According to HSE06 on r²SCAN geometries, a Ga atom (neighbours O at 1.82, 1.86 and 1.93 Å; nearest metal Zn at 2.57 Å; 1.89 Å from the defect) with the most spin in its sphere at an O vacancy holding one H (charge 0; as H on metal; the missing O was bonded to 1 Ga and 2 Zn; nearest metals Zn at 1.6 Å, Ga at 1.9 Å, Zn at 1.9 Å, Zn at 3.1 Å and Zn at 3.5 Å) in amorphous Ga-Zn oxide (Ga:Zn = 1:5) (remark: not checked against measurements; a learned potential made the glass; it may ionize in a larger cell; this method's Ga and In couplings were 30 to 70% too small in two measured radicals; the isotropic part lacks core polarization; this form is never the stable one in HSE06) has a ⁶⁹Ga isotropic hyperfine coupling constant of 2162 MHz, a smallest-magnitude principal value of the ⁶⁹Ga hyperfine tensor of 2082 MHz, a principal ⁶⁹Ga hyperfine coupling constant of intermediate magnitude of 2085 MHz and a principal ⁶⁹Ga hyperfine coupling constant of largest magnitude of 2320 MHz.
At the LAK on r²SCAN geometries level, a Ga atom (neighbours O at 1.85, 1.91 and 1.92 Å; nearest metal Zn at 2.86 Å; 1.73 Å from the defect) with the most spin in its sphere at an O vacancy with two H 2.3 and 2.4 Å away (charge +1; as H2; the missing O was bonded to 3 Ga; the metals nearest to the vacant site are Ga at 1.7 Å, Ga at 2.6 Å, Ga at 2.8 Å, Ga at 2.9 Å and Ga at 3.4 Å) in amorphous Ga-Zn-O with Ga:Zn = 5:1 (remark: not checked against measurements; a learned potential made the glass; the isotropic part lacks core polarization; this form is never the stable one in HSE06) shows a ⁶⁹Ga isotropic hyperfine coupling constant of 4169 MHz, a smallest-magnitude principal value of the ⁶⁹Ga hyperfine tensor of 4081 MHz, a principal ⁶⁹Ga hyperfine coupling constant of intermediate magnitude of 4082 MHz and a principal ⁶⁹Ga hyperfine coupling constant of largest magnitude of 4343 MHz.
At the DFT (r2SCAN) level, the metal with the most spin at an O vacancy holding one H (charge 0; with one electron trapped on metals) in amorphous In-Ga-O with In:Ga = 1:1 (remark: not checked against measurements; a learned potential made the glass; this method's Ga and In couplings were 30 to 70% too small in two measured radicals; the isotropic part lacks core polarization; such forms are almost never the stable ones; most sites may ionize in a larger cell) shows an average Fermi contact coupling A_iso of ⁶⁹Ga over the 5 sites where that is Ga of 2360 MHz, a minimum isotropic hyperfine coupling constant of ⁶⁹Ga over 5 sites where that is Ga of 1492 MHz, a maximum ⁶⁹Ga A_iso over 5 sites where that is Ga of 3490 MHz and a 1σ spread of ⁶⁹Ga A_iso over 5 sites where that metal is Ga of 784 MHz.
According to LAK on r²SCAN geometries, a Ga atom (neighbours O at 1.81, 1.87 and 1.87 Å; nearest metal Ga at 2.92 Å; 2.26 Å from the defect) with the most spin in its sphere at an O vacancy holding one H (charge 0; as H on metal; the missing O was bonded to 2 Ga and 1 Zn; nearest metals Ga at 1.7 Å, Zn at 2.0 Å, Ga at 2.3 Å, Zn at 3.0 Å and Zn at 3.4 Å) in amorphous InGaZnO4 of low density (5.24 g/cm³) (remark: not checked against measurements; a learned potential made the glass; it may ionize in a larger cell; the isotropic part lacks core polarization; this form is never the stable one in HSE06) has a ⁶⁹Ga isotropic hyperfine coupling constant of 1010 MHz, a smallest-magnitude principal value of the ⁶⁹Ga hyperfine tensor of 952 MHz, a principal ⁶⁹Ga hyperfine coupling constant of intermediate magnitude of 954 MHz and a principal ⁶⁹Ga hyperfine coupling constant of largest magnitude of 1123 MHz.
According to DFT (r2SCAN), a Ga atom (neighbours O at 1.82, 1.90, 1.95 and 1.99 Å; nearest metal Ga at 2.90 Å; 2.13 Å from the defect) at an O vacancy holding one H (charge 0; as H on metal; the missing O was bonded to 3 Ga; nearest metals Ga at 1.8 Å, Ga at 2.1 Å, Ga at 2.1 Å, In at 3.2 Å and Ga at 3.4 Å) in amorphous In-Ga oxide (In:Ga = 1:5) (remark: not checked against measurements; a learned potential made the glass; it may ionize in a larger cell; this method's Ga and In couplings were 30 to 70% too small in two measured radicals; the isotropic part lacks core polarization; this form is never the stable one in HSE06) has a ⁶⁹Ga isotropic hyperfine coupling constant of 526 MHz, a smallest-magnitude principal value of the ⁶⁹Ga hyperfine tensor of 506 MHz, a principal ⁶⁹Ga hyperfine coupling constant of intermediate magnitude of 510 MHz and a principal ⁶⁹Ga hyperfine coupling constant of largest magnitude of 564 MHz.
At the LAK on r²SCAN geometries level, a Ga atom (neighbours O at 1.86, 1.87, 1.88 and 1.89 Å; nearest metal Ga at 2.98 Å; 3.97 Å from the defect) at an O vacancy with one H 3.0 Å away (charge 0; as H on metal; the missing O was bonded to 2 In, 1 Ga and 1 Zn; the metals nearest to the vacant site are In at 2.0 Å, In at 2.1 Å, In at 2.5 Å, Zn at 2.6 Å and Ga at 3.2 Å) in amorphous InGaZnO_x (In/Ga/Zn molar ratio 3/1/1) (remark: not checked against measurements; a learned potential made the glass; the isotropic part lacks core polarization; this form is never the stable one in HSE06) shows a ⁶⁹Ga isotropic hyperfine coupling constant of 45.6 MHz, a smallest-magnitude principal value of the ⁶⁹Ga hyperfine tensor of 41.9 MHz, a principal ⁶⁹Ga hyperfine coupling constant of intermediate magnitude of 42.1 MHz and a principal ⁶⁹Ga hyperfine coupling constant of largest magnitude of 52.7 MHz.